DFT results

| formula | system | functional | remark | initial-state part of the Se 3d shift (relative to the mean line inside the monolayer WSe2 without the defect) [eV] | final-state (screening) part of the Se 3d shift (relative to the mean line inside the monolayer WSe2 without the defect) [eV] |
|---|---|---|---|---|---|
| amorphous HfO2 on monolayer WSe2 | Se atom (bonded to 3 W at 2.50 Å; 3.5 Å from the defect's centre; 1.4 Å into the monolayer WSe2 from the other interface) at a Se vacancy (charge -1; spin moment 1 μB; 1.6 Å into the monolayer WSe2 from the interface) in a stack | PBEsol ΔSCF on HSE06+D3(BJ) geometries | atoms' shifts narrowly missed their lab check; one small model of the interface | -0.56 | 0.05 |